- Ca₂Ir₂Al (space group C2/c, no. 15): r2SCAN minimum iridium–aluminum bond distance d_min 2.49 Å, minimum calcium–iridium bond distance d_min 2.98 Å
- Ni3Mo2O8(SeO3) (space group P-1): r2SCAN+U mean atoms-in-molecules (AIM) charge on Ni 1.41 e, mean atoms-in-molecules (AIM) charge on Mo 2.84 e, mean atoms-in-molecules (AIM) charge on Se 2.05 e, mean atoms-in-molecules (AIM) charge on O -1.09 e